According to PBEsol, ScAu5 (P-62m, No. 189) has a lowest zone-center optical phonon frequency (negative if imaginary) of 55.23 cm⁻¹.
According to MACE-MPA-0 (machine-learned potential), ordered CsCl0.75Br0.25 (I4/mmm, No. 139) has a lowest zone-center optical phonon frequency (negative if imaginary) of 31.02 cm⁻¹.
According to SevenNet-l3i5 (machine-learned potential), ordered GaP0.2As0.8 (I-4m2, No. 119) has a lowest zone-center optical phonon frequency (negative if imaginary) of 58.03 cm⁻¹.
At the EAM (force field) level, Pt2NiCu3 (C2/m, No. 12) shows a lowest zone-center optical phonon frequency (negative if imaginary) of 80.55 cm⁻¹.
At the r2SCAN level, ScHfRuCo (P4mm, No. 99) shows a lowest zone-center optical phonon frequency (negative if imaginary) of 116.1 cm⁻¹.
At the PET-MAD-S 1.6 (machine-learned potential) level, Ag3Cu2Al3 (R3m, No. 160) shows a lowest zone-center optical phonon frequency (negative if imaginary) of 39.72 cm⁻¹.
At the r2SCAN level, TlNi3O6 (C2/m, No. 12) shows a lowest zone-center optical phonon frequency (negative if imaginary) of 32.16 cm⁻¹.
At the PBEsol level, Hf2Ta2C3 (C2/m, No. 12) shows a lowest zone-center optical phonon frequency (negative if imaginary) of 123.1 cm⁻¹.
According to PBEsol, InSbSe2 (R-3m, No. 166) has a lowest zone-center optical phonon frequency (negative if imaginary) of 56.66 cm⁻¹.
According to PBEsol, RbTiSe2 (C2/c, No. 15) has a lowest zone-center optical phonon frequency (negative if imaginary) of 30.79 cm⁻¹.
At the PBEsol level, BaCa3Pd (I4mm, No. 107) shows a lowest zone-center optical phonon frequency (negative if imaginary) of 56.81 cm⁻¹.
At the MACE-MPA-0 (machine-learned potential) level, HfNiSi (R-3m) shows a lowest zone-center optical phonon frequency (negative if imaginary) of 14.01 cm⁻¹.
According to PBEsol, Hf4C2AsS (P-6m2) has a lowest zone-center optical phonon frequency (negative if imaginary) of 79.03 cm⁻¹.
At the PBEsol level, YAu8Al2 (C2/m, No. 12) shows a lowest zone-center optical phonon frequency (negative if imaginary) of 37.24 cm⁻¹.
According to PBEsol, ZrNi2Cu (I4/mmm, No. 139) has a lowest zone-center optical phonon frequency (negative if imaginary) of 144.9 cm⁻¹.
At the PBEsol level, Mg4PdBi (C2/c) shows a lowest zone-center optical phonon frequency (negative if imaginary) of 32.29 cm⁻¹.